Simulation summary

| formula | symmetry | system | functional | remark | γ_surf [J/m2] |
|---|---|---|---|---|---|
| Pd1 Pt5 (0001) | P-3m1, #164 | - | r2SCAN meta-GGA | - | 1.5 |
| B4 Mo1 (01-11) | P-3m1, #164 | - | r2SCAN+rVV10 | - | 3.3 |
| Ge1 Si1 Zr1 (021) | Cmcm, #63 | - | DFT (PBEsol) | - | 1.4 |
| Al3 Sc1 Te6 (11-20) | P-31c, #163 | - | r2SCAN+rVV10 | may be polar | 0.4 |
| CoAl2O4 spinel (100) | - | - | r2SCAN meta-GGA | may be polar | 1.9 |
| Pt3InSn5 | Imm2 | (010) surface | r2SCAN+rVV10 | - | 0.9 |
| GeNb2Te4 | C2/m | (001) surface | r2SCAN+rVV10 | - | 0.2 |
| WPd12 | Im-3 | (110) surface | r2SCAN meta-GGA | - | 1.6 |
| Ca1 Te1 (10-11) | P63/mmc, #194 | - | r2SCAN+rVV10 | - | 0.7 |
| Mn1 N2 Ta1 (114) | Cmcm, #63 | - | r2SCAN+rVV10 | - | 2.4 |
| Ca4 Li4 S5 Si2 (01-14) | P-3m1, #164 | - | r2SCAN meta-GGA | - | 0.6 |
| CsMgF3 | Pm-3m | (100) surface | r2SCAN+rVV10 | - | 0.5 |
| I1 S1 Y1 (10-17) | R3m, #160 | - | r2SCAN+rVV10 | may be polar | 0.5 |
| Ca1 Ga1 Ge1 O6 Y1 (012) | P21, #4 | - | r2SCAN+rVV10 | - | 1.7 |
| In16SnSe8S15 | Cm | (11-1) surface | r2SCAN meta-GGA | perhaps lowered by a distortion | 0.3 |
| Mg5Bi2Te2 | P42/nmc | (113) surface | r2SCAN+rVV10 | - | 0.6 |